[ωB97X-D3(BJ)] the reactant complex of the gas-phase abstraction RuCl2(CO)3 + SiH3 → RuCl(CO)3 + SiH3Cl, doublet: Ru-Cl bond length (bond that breaks during the reaction) = 2.37 Å, Mayer bond order for the ruthenium–chlorine bond that undergoes cleavage in the reaction = 0.92, r(Si–Cl) for the bond made in the reaction = 2.99 Å, Mayer bond order (MBO) of the Si–Cl bond created during the reaction = 0.07
[ωB97X-D3(BJ)] gas-phase ligand exchange Ru(C2H5)Cp(CO)2 + AlCl3 → RuCpCl(CO)2 + Al(C2H5)Cl2: Ru-Cl bond length in the first product (bond formed by the reaction) = 2.37 Å, Mayer bond index for the Ru-Cl bond formed in the first product = 0.89, partial atomic charge (Hirshfeld) on Ru in product 1 = 0.33 e, r_Al–C (new bond in product 2) = 1.93 Å, Al-C Mayer BO (bond formed, product 2) = 1.09, net charge on Al in the second product from Hirshfeld population analysis = 0.55 e